r2SCAN meta-GGA gives triclinic Ag5Se3 (P-1) a density of 7.46 g/cm³, an energy above competing phases of 45 meV/atom, a cohesive energy of 2.82 eV/atom and a states at Fermi level of 0.31 per eV per atom.
r2SCAN meta-GGA predicts that NbAu (P4/nmm) has a density of 13.54 g/cm³, an energy above competing phases of 62 meV/atom, a cohesive energy of 5.02 eV/atom and a states at Fermi level of 0.74 per eV per atom.
DFT (PBEsol) predicts that hexagonal Zr5CuBi3 (P63/mcm) has a density of 9.95 g/cm³, an energy above competing phases of -73 meV/atom and a states at Fermi level of 0.53 per eV per atom.
r2SCAN meta-GGA gives cubic Rh2TaGa (Fm-3m) a density of 12.73 g/cm³, an energy above competing phases of 125 meV/atom, a cohesive energy of 5.98 eV/atom and a states at Fermi level of 0.92 per eV per atom.
r2SCAN meta-GGA gives monoclinic NaGeSbO5 (C2/c) a density of 5.00 g/cm³, an energy above competing phases of -18 meV/atom and a cohesive energy of 4.53 eV/atom.
r2SCAN+rVV10 gives BaSb2B2O7 (R32) a density of 5.23 g/cm³, an energy above competing phases of 15 meV/atom and a cohesive energy of 5.64 eV/atom.
r2SCAN meta-GGA predicts that orthorhombic ErNiSi (Pnma) has a density of 8.57 g/cm³, an energy above competing phases of -29 meV/atom and a states at Fermi level of 0.53 per eV per atom.
DFT (PBEsol) predicts that cubic ScPd (Pm-3m) has a density of 7.21 g/cm³, an energy above competing phases of -66 meV/atom and a states at Fermi level of 0.67 per eV per atom.
r2SCAN meta-GGA predicts that tetragonal NaMnAs (P4/nmm) has a density of 4.14 g/cm³, an energy above competing phases of -174 meV/atom and a cohesive energy of 3.08 eV/atom. In the lab, NaMnAs (P4/nmm) shows a density of 4.09 g/cm³ (Cu2Sb type, measured density).
r2SCAN meta-GGA predicts that orthorhombic Y4GaTe3 (Cmmm) has a density of 5.82 g/cm³, an energy above competing phases of 11 meV/atom, a cohesive energy of 4.67 eV/atom and a states at Fermi level of 0.33 per eV per atom.
r2SCAN meta-GGA gives LaIr2Zn2 (I4/mmm) a density of 11.46 g/cm³, an energy above competing phases of 78 meV/atom, a cohesive energy of 4.76 eV/atom and a states at Fermi level of 0.51 per eV per atom.
r2SCAN meta-GGA gives orthorhombic SrPd5Sn3 (Cmcm) a density of 8.48 g/cm³, an energy above competing phases of 40 meV/atom, a cohesive energy of 4.15 eV/atom and a states at Fermi level of 0.44 per eV per atom.
r2SCAN meta-GGA gives orthorhombic Mn11Ge8 (Pnma) a density of 7.35 g/cm³, an energy above competing phases of 27 meV/atom, a cohesive energy of 3.66 eV/atom and a states at Fermi level of 0.45 per eV per atom. When Mn11Ge8 (Pnma) is measured, the density is 7.39 g/cm³ (orthorhombic, X-ray).
r2SCAN meta-GGA gives monoclinic BiSc6Se5 (C2/m) a density of 5.63 g/cm³, an energy above competing phases of 54 meV/atom, a cohesive energy of 4.87 eV/atom and a states at Fermi level of 0.54 per eV per atom.
r2SCAN meta-GGA predicts that monoclinic KLiZnP2O7 (P21/c) has a density of 2.96 g/cm³, an energy above competing phases of -8 meV/atom and a cohesive energy of 4.94 eV/atom.
r2SCAN meta-GGA gives orthorhombic ordered TiGa1.5Al0.5 (Cmmm) a density of 5.96 g/cm³, an energy above competing phases of 5 meV/atom, a cohesive energy of 4.05 eV/atom and a states at Fermi level of 0.36 per eV per atom.
r2SCAN+U gives monoclinic Cs2WF7 (C2/c) a density of 5.17 g/cm³ and an energy above competing phases of -13 meV/atom.
r2SCAN+rVV10 predicts that ScTiP (Pnma) has a density of 4.14 g/cm³, an energy above competing phases of 24 meV/atom, a cohesive energy of 5.47 eV/atom and a states at Fermi level of 0.46 per eV per atom.
r2SCAN meta-GGA gives monoclinic LaGd3Ta12O36 (Cm) a density of 8.43 g/cm³, an energy above competing phases of 5 meV/atom and a cohesive energy of 7.41 eV/atom.
r2SCAN meta-GGA gives rock-salt ScAs (Fm-3m) a density of 4.85 g/cm³, an energy above competing phases of -408 meV/atom, a cohesive energy of 5.04 eV/atom and a states at Fermi level of 0.11 per eV per atom. Measurements on ScAs (Fm-3m) find a cohesive energy of 945 kJ/mol (heats of formation).
r2SCAN+rVV10 gives tetragonal Th2Sb3Se (P4mm) a density of 8.93 g/cm³, an energy above competing phases of -14 meV/atom, a cohesive energy of 5.19 eV/atom and a states at Fermi level of 0.21 per eV per atom.
HSEsol gives Cs2AgNdBr6 (Fm-3m) a density of 4.58 g/cm³ and an energy above competing phases of 18 meV/atom.
r2SCAN meta-GGA predicts that monoclinic Ba8IrO2 (C2/m) has a density of 4.00 g/cm³, an energy above competing phases of 30 meV/atom, a cohesive energy of 3.73 eV/atom and a states at Fermi level of 0.53 per eV per atom.
r2SCAN+rVV10 gives AuGe2As3 (Cc) a density of 6.70 g/cm³, an energy above competing phases of 109 meV/atom, a cohesive energy of 3.50 eV/atom and a states at Fermi level of 0.09 per eV per atom.
r2SCAN meta-GGA gives triclinic ordered HfGe0.25Si1.75 (P-1) a density of 8.29 g/cm³, an energy above competing phases of 28 meV/atom, a cohesive energy of 5.71 eV/atom and a states at Fermi level of 0.22 per eV per atom.
r2SCAN meta-GGA gives kalsilite (KAlSiO4) (P63) a density of 2.61 g/cm³, an energy above competing phases of -52 meV/atom and a cohesive energy of 5.95 eV/atom. Experiment gives KAlSiO4 (P63) a density of 2.61 g/cm³ (kalsilite).
r2SCAN+rVV10 gives tetragonal germanium monoxide (P4/nmm) a density of 5.40 g/cm³ and a cohesive energy of 4.59 eV/atom.
r2SCAN meta-GGA predicts that rhombohedral Sr3MgTiO6 (R-3c) (spin polarisation off) has a density of 4.82 g/cm³ and a cohesive energy of 5.78 eV/atom.
r2SCAN meta-GGA gives Hf2Zr2C3 (P4/mmm) a density of 9.45 g/cm³, an energy above competing phases of 153 meV/atom, a cohesive energy of 7.54 eV/atom and a states at Fermi level of 0.23 per eV per atom.
r2SCAN meta-GGA gives cubic Sc2OsIr (Fm-3m) a density of 11.92 g/cm³, an energy above competing phases of 15 meV/atom, a cohesive energy of 6.60 eV/atom and a states at Fermi level of 0.47 per eV per atom.
r2SCAN meta-GGA gives monoclinic Bi7O5F11 (C2) a density of 8.49 g/cm³, an energy above competing phases of -13 meV/atom and a cohesive energy of 3.93 eV/atom.
r2SCAN+rVV10 gives triclinic PtICl (P-1) a density of 6.91 g/cm³, an energy above competing phases of 50 meV/atom and a cohesive energy of 3.31 eV/atom.